DFT results

* chlorinated m-HfO2(-111) with 9.2 Cl/nm², ligand transfer Cl* + H(Me2amd) → Me2amd* + HCl (Me2amd = N,N'-dimethylacetamidinate), which hands Me2amd to a top Hf atom (originally bonded to 4 O and 3 Cl), in-plane supercell area: 1.31 nm2: RPBE//r2SCAN+rVV10 (remark: r2SCAN+rVV10 missed its lab check on barriers; a lower path may exist; a surface atom is also pulled from its site; includes a rearrangement after desorption; includes the strain of a crowded layer; the saddle may be that of another motion) overall activation barrier including product desorption (maximum energy increase from any state to a subsequent one) 2.32 eV
* hydroxylated β-Ga2O3(010) with 5.8 terminal and 5.8 bridging OH/nm², reaction O-H* + O-Ga(OH)2* → (O)2Ga(OH)* + H2O (condensation; following O-H* + GaMe3 → O-GaMe2* + CH4 and then O-GaMe2* + H2O → O-GaMe(OH)* + CH4 and then O-GaMe(OH)* + H2O → O-Ga(OH)2* + CH4; the grafted Ga is bonded to one O and one OH of the surface), 1.37 nm² simulation cell: RPBE//r2SCAN+rVV10 (remark: not checked against measurements; a higher saddle may lie on the way; may be largely strain; the path ends above the lowest product, and the step's own rise may be far lower) effective energy barrier including the desorption step (largest climb from any state to any later state) 1.10 eV